Calculated properties

* Y2ZnRuO6 [P2_1/c]: PET-OMat, harmonic, on a structure that the potential relaxed and DFT didn't lowest optical phonon at Γ (negative if imaginary) by a learned potential 74 cm⁻¹, highest phonon at Γ without the LO shift by a learned potential 670 cm⁻¹, lowest phonon among the waves that double the cell (negative if imaginary) by a learned potential 40 cm⁻¹, most imaginary phonon (negative, or 0 if there is none) by a learned potential 0 cm⁻¹, top of the phonon spectrum by a learned potential 670 cm⁻¹, mean phonon frequency by a learned potential 314 cm⁻¹
* MgCoSb6 [C2/m]: r2SCAN+rVV10 volume 26 Å³/atom
* Na15Zr8ClO24 [Cm], start: r²SCAN: GW (G₀W₀@r2SCAN) calculated band gap 5.9 eV
* ordered Ta0.5Nb0.5O2 [Pc]: r²SCAN shear modulus 91 GPa, Young's modulus 242 GPa